Calculated properties

clean m-ZrO$_{2}$($\bar{1}$11), surface Zr atom (bonded to 6 O, and to Cl of the adsorbate; 1.3 Å below the adsorbate-free surface's top heavy atom) beside the adsorbed product of the step MoO2Cl2 → MoO2Cl* + Cl*, coverage 0.75 per nm²
functional: PBEsol ΔSCF on r2SCAN+rVV10 geometries
remark: its lab check passed, but had no case like this; the product may have lower forms; less sure for a transition metal in a compound
XPS chemical shift of Zr 3d5/2 from the substrate component: 0.03 eV